DFT results

| crystal | space group | system | method | remark | result |
|---|---|---|---|---|---|
| La<sub>2</sub>Zr<sub>2</sub>O<sub>5</sub>Te<sub>2</sub> | I4/mmm | (101) face, film thickness 4.1 Å | N12 | doubtful: it includes the strain energy of another functional's geometry | surface energy 0.70 J m-2 |
| SnPt<sub>2</sub>S<sub>2</sub>Se<sub>4</sub> | Cm | neutral point defect Sn<sub>Pt</sub> (next to 6 Se), 36-atom cell, chemical potentials of the pure elements | optB88-vdW | doubtful: it includes the strain energy of another functional's geometry | energy of formation 0.41 eV |
| Ti<sub>3</sub>MnRh<sub>2</sub> | P4/mmm | point defect Mo<sub>Ti</sub> (14-fold site), substituted fraction x = 1/12 | r²SCAN | - | lattice constant a 3.052 Å; cell parameter along the c axis 9.102 Å; mean dopant-site bond length (CN = 14) 2.811 Å; volume change per atom 0.174 % |
| CaAl<sub>2</sub>SiO<sub>6</sub> | Cc | point defect Cd<sub>Al</sub> (4-fold site), substituted fraction x = 1/8 | MACE-MPA-0 (machine-learned potential) | - | substitution energy E<sub>sub</sub> 7.22 eV |
| indium antimony telluride | Immm | (100) face, film thickness 8.6 Å | HSE | doubtful: it includes the strain energy of another functional's geometry | surface energy 0.31 J m-2 |
| Mo3Co | Pm-3n | Fe substituting for Co, 1 in 8 | MS1 | doubtful: it includes the strain energy of another functional's geometry | substitution energy E<sub>sub</sub> -0.01 eV |
| InGaSe2 | Pmm2 | sheet, 1 layer | MACE-MPA-0+D3(BJ) (machine-learned potential) | - | energy of cleavage 0.28 J m-2 |
| CaPdSnGe | Cmc2<sub>1</sub> | - | r²SCAN | - | average distance from Ge to its 12 nearest neighbors 3.128 Å |
| ScInGaCrO<sub>6</sub> | R3 | - | GGA-PBEsol | - | formation energy from the elements -2.24 eV per atom |
| FePtCu<sub>2</sub> | I-4m2 | - | vdW-DF-C09 | doubtful: it includes the strain energy of another functional's geometry | formation energy from the elements -0.03 eV per atom |
| FeNi<sub>6</sub> | Immm | - | GGA-PBEsol | - | formation energy from the elements -0.03 eV per atom |
| ordered Hf<sub>0.5</sub>Zr<sub>0.25</sub>Ti<sub>0.25</sub>N | P4/mmm | point defect Pb<sub>Zr</sub>, substituted fraction x = 1/4 | r2SCAN+SOC | - | density of states within about 0.4 eV of the Fermi energy 0.341 states/eV per atom |
| V<sub>2</sub>W<sub>3</sub>N<sub>5</sub> | Cm | - | GGA-PBEsol | - | density of states within about 0.4 eV of the Fermi energy 0.501 states/eV per atom |
| Hf<sub>5</sub>GaSb<sub>3</sub> | P6<sub>3</sub>/mcm | point defect Pb<sub>Sb</sub>, substituted fraction x = 1/12 | MS0 | doubtful: it includes the strain energy of another functional's geometry | substitution energy E<sub>sub</sub> 0.80 eV |
| TiPt<sub>6</sub>In | P4/mmm | neutral point defect V<sub>In</sub>, 32-atom cell, chemical potentials of the pure elements | GGA-PBEsol | - | energy of formation 2.66 eV |
| Ba<sub>2</sub>Hg | I4/mmm | point defect Ga<sub>Hg</sub>, substituted fraction x = 1/9 | PET-MAD-S 1.6 (machine-learned potential) | - | substitution energy E<sub>sub</sub> 0.24 eV |
| TaNbIrAl<sub>3</sub> | P6<sub>3</sub>mc | - | PET-OMat-S (machine-learned potential) | - | polycrystalline shear modulus in the Voigt-Reuss-Hill approximation 94.97 GPa; Hill Young's modulus E<sub>H</sub> 239.6 GPa; max. Γ phonon freq. (computed cell) 517.8 1/cm; mixing energy relative to Ta<sub>2</sub>IrAl<sub>3</sub> and Nb<sub>2</sub>IrAl<sub>3</sub> in the P63/mmc structure 1.481 meV per atom; ν<sub>VRH</sub> 0.262; longitudinal acoustic velocity (polycrystalline average) 5.510 km/s |
| Sn5S8Se2 | C2/m | - | HSE12+SOC | - | calculated min. direct gap 2.001 eV |
| ZrTiTe4 | P2/m | Sc substituting for Zr, 1 in 4 | rVV10 | - | density of states within about 0.4 eV of the Fermi energy 0.415 states/eV per atom |
| Hf<sub>2</sub>ZrNi<sub>4</sub>Ge<sub>2</sub>Si<sub>2</sub> | Imm2 | - | r²SCAN | - | formation energy from the elements -0.82 eV per atom |
| Y2CuAl3 | Cm | (010) surface, 8.9 Å film | GGA-PBEsol | doubtful | density of states within about 0.2 eV of the Fermi energy 0.745 states/eV per atom |
| LaGa<sub>6</sub> | P4/nbm | point defect Ge<sub>Ga</sub> (5-fold site), substituted fraction x = 1/24 | GGA-PBEsol | - | density of states within about 0.4 eV of the Fermi energy 0.233 states/eV per atom |
| Sb<sub>2</sub>Se<sub>2</sub>Te | R-3m | point defect Nb<sub>Sb</sub>, substituted fraction x = 1/14 | rVV10 | doubtful: the moment doesn't fit the electron count, so bands are partly filled on this k-mesh | calculated largest spacing between adjacent energy levels near the Fermi level 0.426 eV; calculated energy of the lowest unoccupied state relative to the highest occupied state 0.000 eV |
| ordered CdSe<sub>0.8</sub>Te<sub>0.2</sub> | I-4 | (100) face, film thickness 9.7 Å | HSE | - | surface energy 0.59 J m-2 |